Simulation summary

A Zn atom (bonded to 4 O; 2.98 Å from the defect) at an O vacancy (charge 0; the missing O was bonded to 1 In and 2 Ga; nearest metals Ga at 1.6 Å, Ga at 1.8 Å, In at 2.3 Å, Zn at 2.9 Å and Zn at 3.0 Å) in amorphous InGaZnO4 was studied in r²SCAN (remark: such values missed their lab check; a learned potential made the glass), where its C_Q(⁶⁷Zn) equals -23.9 MHz and its quadrupolar asymmetry equals 0.68.